DFT results

According to optPBE-vdW, SbTeSe4 (C2/c) has a near-Fermi-level density of states (DOS, window half-width ≈ 0.4 eV) of 0.368 states/eV per atom.